DFT results

In3Ti [I4/mmm, No. 139]
functional: PBEsol+DMFT
highest long-lived on-site d-electron moment in the paramagnetic (PM) phase: 0.242 μ_B
instantaneous d-shell moment (maximum over sites): 1.720 μ_B
quasiparticle mass enhancement factor m*/mb: 1.225

chromium diarsenide [Cmc2_1, No. 36], (010)-oriented surface, 11.3 Å thin film
functional: PBEsol+DMFT
highest long-lived on-site d-electron moment in the paramagnetic (PM) phase: 1.284 μ_B
instantaneous d-shell moment (maximum over sites): 2.348 μ_B
quasiparticle mass enhancement factor m*/mb: 2.251

L12-ordered Pt3Co, Ta_Co center, 1 out of 8
functional: PBEsol+DMFT
highest long-lived on-site d-electron moment in the paramagnetic (PM) phase: 1.754 μ_B
instantaneous d-shell moment (maximum over sites): 1.978 μ_B

Ir3Fe [Pm-3m, No. 221], Mn_Fe center, 1 out of 8
functional: PBEsol+DMFT
highest long-lived on-site d-electron moment in the paramagnetic (PM) phase: 1.744 μ_B
instantaneous d-shell moment (maximum over sites): 2.682 μ_B

FeCrNb4B4 [P4/m, No. 83]
functional: PBEsol+DMFT
highest long-lived on-site d-electron moment in the paramagnetic (PM) phase: 1.475 μ_B
instantaneous d-shell moment (maximum over sites): 2.114 μ_B

V2NAs [P6_3/mmc, No. 194]
functional: PBEsol+DMFT
highest long-lived on-site d-electron moment in the paramagnetic (PM) phase: 0.342 μ_B
instantaneous d-shell moment (maximum over sites): 1.848 μ_B

ScRhGaAl4 [P4/mmm], Cd substituting for Al, 1 in 16
functional: PBEsol+DMFT
highest long-lived on-site d-electron moment in the paramagnetic (PM) phase: 0.000 μ_B
instantaneous d-shell moment (maximum over sites): 1.089 μ_B

MnB2TiO6 [R-3, No. 148], Al_B center, 12.5% Al substitution
functional: PBEsol+DMFT
highest long-lived on-site d-electron moment in the paramagnetic (PM) phase: 4.855 μ_B
instantaneous d-shell moment (maximum over sites): 4.870 μ_B

Cu2Sb-type manganese aluminum germanide [P4/nmm, No. 129]
functional: PBEsol+DMFT
highest long-lived on-site d-electron moment in the paramagnetic (PM) phase: 2.113 μ_B
instantaneous d-shell moment (maximum over sites): 2.688 μ_B

Ir3Cr [Pm-3m, No. 221]
functional: PBEsol+DMFT
highest long-lived on-site d-electron moment in the paramagnetic (PM) phase: 0.994 μ_B
instantaneous d-shell moment (maximum over sites): 2.252 μ_B
quasiparticle mass enhancement factor m*/mb: 1.688

VMn3Se6 [R3], Ti substituting for Mn (site 2 of 3), 1 in 9
functional: PBEsol+DMFT
remark: not the ground state
highest long-lived on-site d-electron moment in the paramagnetic (PM) phase: 3.390 μ_B
instantaneous d-shell moment (maximum over sites): 3.608 μ_B

PdNaKS2 [Cmc2_1, No. 36]
functional: PBEsol+DMFT
highest long-lived on-site d-electron moment in the paramagnetic (PM) phase: 0.001 μ_B
instantaneous d-shell moment (maximum over sites): 0.790 μ_B

SnFe3 [Pm-3m, No. 221], (111)-oriented surface, 6.5 Å thin film
functional: PBEsol+DMFT
highest long-lived on-site d-electron moment in the paramagnetic (PM) phase: 2.032 μ_B
instantaneous d-shell moment (maximum over sites): 2.456 μ_B

Mn2YSi [R3m, No. 160], (11-20)-oriented surface, 7.7 Å thin film
functional: PBEsol+DMFT
highest long-lived on-site d-electron moment in the paramagnetic (PM) phase: 2.472 μ_B
instantaneous d-shell moment (maximum over sites): 2.949 μ_B

Ta5Si3N [P6_3/mcm, No. 193], substitutional vanadium on the Ta site (17-fold site), 10% V substitution
functional: PBEsol+DMFT
highest long-lived on-site d-electron moment in the paramagnetic (PM) phase: 0.296 μ_B
instantaneous d-shell moment (maximum over sites): 1.888 μ_B

Ni2LaAsN [Cmcm, No. 63]
functional: PBEsol+DMFT
highest long-lived on-site d-electron moment in the paramagnetic (PM) phase: 0.122 μ_B
instantaneous d-shell moment (maximum over sites): 1.057 μ_B
quasiparticle mass enhancement factor m*/mb: 1.425